| formula | symmetry | method | result |
|---|---|---|---|
| Co-Cu-In compound CoCu$_{2}$In$_{2}$ | P3m1, #156 | DFT-PBEsol | formation energy 0.10 eV per atom |
| titanium indium nitride Ti$_{2}$InN | R3m, #160 | DFT-PBEsol | lowest optical phonon at the zone centre (negative if imaginary) 96.14 cm⁻¹ |